Calculated properties

Formula & Symmetry & Method & RPA formation energy [eV/atom] & E$_{coh}$ (RPA) [eV/atom] \\
\hline
Br$_{2}$ClSc & C2/m & the RPA on formation and cohesion (on r2SCAN's orbitals) & -2.09 & 3.95 \\